When gaseous IrI(CO)3⁻ (doublet, anion of: tricarbonyliodoiridium) is calculated with ωB97X-D3(BJ), the maximum C-Ir-I angle is 150 degrees.